{"formula": "Zr3NbN4", "sg": "R-3m", "case": "(11-20) surface, 4.8 Å film", "xc": "r2SCAN", "surface energy [J/m²]": 2.8}